trigonal Zr<sub>3</sub>ScC<sub>3</sub>Cl<sub>2</sub> in P3m1; DFT-r2SCAN; net magnetization: 0.0 μB/atom
orthorhombic NbTl<sub>3</sub>O<sub>4</sub> in Pmn2<sub>1</sub>; DFT-HSE06; net magnetization: 0.0 μB/atom
tetragonal MgCaRb<sub>2</sub>F<sub>6</sub> in P4/mbm; DFT-r2SCAN; net magnetization: 0.0 μB/atom
Li6InN3 in C2/m; DFT-r2SCAN; net magnetization: 0.0 μB/atom
monoclinic Mo<sub>3</sub>NbO<sub>11</sub> in P2<sub>1</sub>/m; r2SCAN+rVV10 (remark: the magnetic order is undecided); net magnetization: 0.0 μB/atom
AlB2-type titanium diboride; DFT-PBEsol; net magnetization: 0.0 μB/atom
monoclinic NiMgGe<sub>2</sub>O<sub>6</sub> in C2/c; DFT-r2SCAN; net magnetization: 0.0 μB/atom
cubic Ti<sub>7</sub>NaN<sub>8</sub> in Fm-3m; DFT-r2SCAN; net magnetization: 0.0 μB/atom
cubic Pd<sub>2</sub>Hg<sub>2</sub>O<sub>7</sub> in Fd-3m; DFT-r2SCAN; net magnetization: 0.1 μB/atom
ZnSc3InGa4TiO15 in P21; DFT-r2SCAN; net magnetization: 0.0 μB/atom
CuCrO4 in Cmcm; r2SCAN+U; net magnetization: 0.0 μB/atom
tetragonal Al<sub>2</sub>BaSi<sub>3</sub>S<sub>10</sub> in P4/mcc; r2SCAN+rVV10; net magnetization: 0.0 μB/atom
hexagonal Au<sub>2</sub>Pt<sub>3</sub>Mg<sub>3</sub>B in P-62m; DFT-r2SCAN; net magnetization: 0.0 μB/atom
tetragonal NbTh<sub>2</sub>LaO<sub>8</sub> in I-42m; DFT-r2SCAN; net magnetization: 0.0 μB/atom
chalcopyrite magnesium silicon diphosphide in I-42d; DFT-HSE06; net magnetization: 0.0 μB/atom
triclinic Al<sub>15</sub>Cu<sub>3</sub>TeS<sub>23</sub> in P1; r2SCAN+rVV10; net magnetization: 0.0 μB/atom
trigonal TaHf<sub>2</sub>C<sub>3</sub> in P-3m1; DFT-r2SCAN; net magnetization: 0.0 μB/atom
rhombohedral HgIn<sub>2</sub>S<sub>4</sub> (mercury thioindate) in R3m; r2SCAN+rVV10; net magnetization: 0.0 μB/atom
monoclinic PbPd<sub>6</sub>Mn<sub>3</sub> in C2/m; DFT-r2SCAN; net magnetization: 0.0 μB/atom
tetragonal ZnYAsO in P4/nmm; DFT-HSE06; net magnetization: 0.0 μB/atom
3R-niobium(IV) selenide in R3m; r2SCAN+rVV10 (remark: the magnetic order is undecided); net magnetization: 0.3 μB/atom
monoclinic TlPt<sub>3</sub>Pd<sub>5</sub>SrSi<sub>8</sub> in Pm; DFT-r2SCAN; net magnetization: 0.0 μB/atom
KTh2Ga2Ge2N2 in P-3m1; r2SCAN+rVV10 (remark: the magnetic order is undecided); net magnetization: 0.1 μB/atom
LiCa6LaTi8O24 in Pm; DFT-r2SCAN; net magnetization: 0.0 μB/atom
orthorhombic Ti<sub>3</sub>HfN in Pmn2<sub>1</sub>; DFT-r2SCAN; net magnetization: 0.0 μB/atom
RbYMnTe3 in Cmcm; r2SCAN+rVV10; net magnetization: 0.0 μB/atom
rhombohedral ThGaTe<sub>3</sub> in R-3; r2SCAN+rVV10; net magnetization: 0.0 μB/atom
tetragonal PbSiO<sub>4</sub> in I4<sub>1</sub>/amd; r2SCAN+rVV10; net magnetization: 0.0 μB/atom
monoclinic In<sub>32</sub>PtSb<sub>31</sub> in Cm; r2SCAN+rVV10; net magnetization: 0.0 μB/atom
cubic Mo<sub>4</sub>LaNa<sub>3</sub>O<sub>12</sub> in Im-3; DFT-r2SCAN; net magnetization: 0.0 μB/atom
triclinic Sn<sub>14</sub>Ti<sub>4</sub>RhBiO<sub>40</sub> in P-1; r2SCANh; net magnetization: 0.0 μB/atom
tetragonal Mn<sub>3</sub>Si (trimanganese silicide) in I4mm; DFT-r2SCAN; net magnetization: 0.0 μB/atom